Calculated properties

α-cristobalite SiO2(101) with 4.9 single silanols per nm², band of the rock of CH3 bonded to Si (the 3rd highest in wavenumber of 3 such; one mode per cell) at the reacting site before the step O-SiMe3* + Al2Me6 → O-Al2Me5* + SiMe4 (earlier: SiMe3(NMe2) binds at O-H and loses NMe2 as HNMe2), 1.6 nm² cell
functional: r2SCAN+rVV10
remark: not checked against measurements
out-of-plane IR intensity per cell: 0.0 km/mol